Simulation summary

Task: estimate the rev-vdW-DF2 result for the reaction (Cp)* + O* → cyclo[CCHCHCHCH]* + OH* on Ir(100) (remark: this method missed its lab check).
Answer: activation barrier from the separately adsorbed reactants 1.08 eV